Compound, Space group, measured, Theory, Elastic Debye temperature θ_D [K]
In₂Ga₄AlN₇, #44, -, GFN1-xTB (tight binding), 392.3
CuAu-ordered InCuS₂, -, "InCuS2 (chalcopyrite, I-42d): Debye temperature = 264 K", optB88-vdW, 267.4
Nb₂NiSi₂, #71, -, HSE, 604.6
Zr₂TiNiSi₄, #6, -, GGA-PBEsol, 354.1